Simulation summary

## Co<sub>2</sub>CeSi<sub>2</sub> in I4/mmm
DFT (PBEsol) results
density of states within about 0.2 eV of the Fermi level: 1.283 states/eV per atom